Q: What does r²SCAN+U give for Na2MgCoF7 (space group Imma)?
A: The distance to the next valence band of its spin is 0.00 eV.

Task: estimate the r²SCAN result for tetragonal Zr2OsSi2 (space group P4/mbm).
Answer: colour CIELAB (L*) 76, colour CIELAB (a*) 4, colour CIELAB (b*) 4 and colour CIELAB (C*) 5

Q: What does r²SCAN+rVV10 give for orthorhombic CsGd2Ag3Te5 (space group Cmcm)?
A: The hole mass (along a) is 0.21 m_e, the hole mass (along c) is 0.74 m_e and the hole mass (along b) is 1.6 m_e.

Q: What does r²SCAN give for orthorhombic V2RuIr (space group Immm)?
A: The largest spin moment within a sphere is 0.73 μB.

Q: What does HSE06 give for trigonal BiRhTiO6 (space group P312)?
A: The theoretical band gap is 0.0 eV.

Q: What does r²SCAN give for trigonal BaSrAu2P2 (space group P-3m1)?
A: The interband ε2 (0.5 eV) is 14, the interband ε2 (0.75 eV) is 12, the interband ε2 (1 eV) is 6.9, the interband ε2 (1.25 eV) is 5.6, the interband ε2 (1.5 eV) is 5.6 and the interband ε2 (2 eV) is 11.

Q: What does r²SCAN+rVV10 give for tetragonal MnAl2Te4 (space group I-4)?
A: The mean electron mass is 1.50 m_e.

Task: estimate the r²SCAN result for orthorhombic Ca4CoSn8 (space group Pmm2).
Answer: reflectance (450 nm) 53 %, reflectance (550 nm) 59 %, reflectance (633 nm) 64 % and reflectance (650 nm) 66 %

Task: estimate the r²SCAN result for trigonal TbErCF2 (space group P3m1).
Answer: nearest neighbours (Er–F) 2.35 Å, nearest neighbours (Tb–F) 2.39 Å and nearest neighbours (Er–C) 2.50 Å

Q: What does r²SCAN give for cubic ZnGaBi (space group F-43m)?
A: The permittivity at 633 nm (ε1) is -26 and the permittivity at 633 nm (ε2) is 24.

Q: What does r²SCAN give for Ni6CuB2 (space group Immm)?
A: The mean Bader charge (Ni) is 0.07 e, the mean Bader charge (Cu) is -0.01 e and the mean Bader charge (B) is -0.22 e.

Q: What does r²SCAN give for Ti2NbIr (space group P42/mmc)?
A: The interband ε2 (3 eV) is 14 and the interband ε2 (5 eV) is 11.